Computed values

rev-vdW-DF2 gives the reaction CHCHC(O)CHCC* + O* → CCHC(O)CHCC* + OH* on Rh(211) (remark: this method missed its lab check) an activation barrier from the separately adsorbed reactants of 1.27 eV.
transition-state theory on ωB97M(2)//PBE0-D3(BJ) predicts that the gas-phase reaction Zr(NMe2)3(NEt2) → Zr(NHEt)(NMe2)3 + C2H4 (remark: not checked against measurements) has a log10 of the high-pressure rate constant in s⁻¹ (200 °C) of -17.2, a log10 of the high-pressure rate constant in s⁻¹ (300 °C) of -11.9 and a log10 of the high-pressure rate constant in s⁻¹ (400 °C) of -8.1.
r2SCAN+rVV10 gives one Kr atom in amorphous silicon oxycarbide with 9% C and no H (modelled as Si42C10O64) (at one cell's bottleneck, in a ring of 6 Si, 1 C and 5 O atoms, centred 1.8 Å from the nearest atom of the undisturbed glass, closest contact Kr to O 2.51 Å) (remark: not checked against measurements; the glass is a bond-switching model) a barrier to permeation (highest point of the easiest path through the glass, relative to the free gas) of 4.13 eV, a barrier to diffusion (highest point of the easiest path through the glass, relative to the lowest site) of 4.48 eV and a zero-point correction to the barrier to permeation of 0.03 eV.
PBEsol (partly with r2SCAN force constants) + T-matrix and Boltzmann transport predicts that the Ca<sub>Ga</sub> defect in monoclinic gallium sesquioxide (Ga_oct site, q = -1, 1×10²⁰ defects cm⁻³, without phonon-electron scattering, cell with b < c < a) (remark: the same calculation in r2SCAN missed its lab check on dopants that give free carriers; the defect's scattering is probably a little low) has a lattice thermal conductivity at 300 K (along a) of 11.5 W/(m K), a lattice thermal conductivity at 300 K (along b) of 18.9 W/(m K) and a lattice thermal conductivity at 300 K (perpendicular to a and b) of 15.0 W/(m K).